First-principles data

Formula & Space group & Method & Remark & Energy relative to the composition-weighted average of In2O3 and Sc2O3 in their C2/m forms [meV per atom] \\
\hline
In2Sc4O9 & Cm & AM05 & doubtful: it includes the strain energy of another functional's geometry & 25.42 \\